Simulation summary

[r2SCAN meta-GGA] CaCu2Si (space group P63/mmc), (10-10) surface, 7.0 Å film (remark: doubtful): work function = 3.3 eV
[mBEEF] NbW3Mo2C3 (space group P3m1), Mn_Nb, 1 of 4 replaced: density of states within about 0.4 eV of the Fermi level = 0.456 states/eV per atom
[rVV10] Hf2SnS4Se2 (space group P-3m1), P_Se, 1 of 8 replaced (remark: doubtful: the moment doesn't fit the electron count, so bands are partly filled on this k-mesh): calculated widest gap near the Fermi level = 0.207 eV, calculated gap between filled and empty levels = 0.000 eV
[r2SCAN meta-GGA] Rb4CaCdSn2 (space group C2/m): density = 3.320 g/cm³, mean distance to the nearest neighbour = 3.400 Å, lattice constant a = 9.475 Å, lattice constant b = 11.60 Å, lattice constant c = 6.677 Å, β of the conventional cell = 93.70 °
[r2SCAN+rVV10] CuBiSeTe (space group R-3m), freestanding sheet, thickness 1 layer: electron affinity = 4.6 eV
[r2SCAN meta-GGA] triiron silicide (space group Fm-3m), Hf_Fe (next to 4 Fe and 4 Si), 1 of 24 replaced: substitution energy = 0.7 eV
[r2SCAN meta-GGA] Ti4AgZn (space group P4/mmm): volume = 17 Å³/atom
[rMS-RPBEl] TiW2Mn (space group F-43m), (110) surface, 6.5 Å film (remark: doubtful: it includes the strain energy of another functional's geometry): surface energy = 2.9 J/m2
[DFT (PBEsol)] Pb2HgSnTe2Se2 (space group P2/m): volume = 29 Å³/atom
[r2SCAN meta-GGA] TiTa (space group P4/nmm), (001) face, 19.3-Å-thick slab: surface energy = 1.6 J/m2
[EAM (force field)] CoNiCu2 (space group R-3m) (remark: without LO-TO splitting): highest zone-center phonon = 303 cm-1
[DFT (PBEsol)] Cm3CdO4 (space group R-3m), Cm_Cd^0, 32-site supercell, all Δμ = 0 relative to the elemental phases: formation energy = -3.9 eV
[PET-OMat-S (machine-learned potential)] InCu3Au4Sn4 (space group C2/m): bulk modulus = 76 GPa
[r2SCAN+SOC] Ti3Mo3PtAl (space group R3), Cd_Al, 1 of 4 replaced (remark: doubtful: it includes the strain energy of another functional's geometry): substitution energy = 1.6 eV
[r2SCAN meta-GGA] epsilon-tantalum(III) nitride (space group P-62m), (10-10) face, 16.5-Å-thick slab: mean distance to the nearest neighbour = 2.084 Å, distance between the film's outermost nuclei = 14.69 Å, shortest distance between two atoms = 2.041 Å
[r2SCAN meta-GGA] SrHg2In2 (space group I4/mmm), (100) face, 4.6-Å-thick slab: mean distance to the nearest neighbour = 3.035 Å, distance between the film's outermost nuclei = 3.039 Å, shortest distance between two atoms = 2.948 Å
[r2SCAN meta-GGA] TaNbSnO6 (space group C2): formation energy = -2.7 eV/atom
[DFT-LDA] Sn4SSe7 (space group Cm), sheet, 1 layer (remark: doubtful): electron effective mass = 0.32 m_e
[rVV10] Ti2Pt3S5Se5 (space group Cm), freestanding sheet, thickness of 2 layers: cleavage energy = 0.4 J/m2
[DFT (PBEsol)] HfZr3O8 (space group P-4m2), Y substituting for Zr (site 1 of 2), 16.7% Y: net spin moment of the cell = 0.978 μB, largest spin moment on one atom = 0.097 μB
[optB88-vdW] CaCu2O2 (space group I4_1/amd): calculated widest gap near the Fermi level = 1.595 eV, calculated gap between filled and empty levels = 1.595 eV
[r2SCAN+SOC] La2PTe (space group R-3m), S_Te, 1 of 7 replaced: density of states within about 0.4 eV of the Fermi level = 0.411 states/eV per atom
[r2SCAN+SOC] Ti4BiN2S (space group P-6m2), (11-20) face, 4.8-Å-thick slab (remark: doubtful: it includes the strain energy of another functional's geometry): surface energy = 1.4 J/m2
[DFT (PBEsol)] VRu, film, in (110) orientation,, ca. 8 Å thick: density of states within about 0.2 eV of the Fermi level = 1.087 states/eV per atom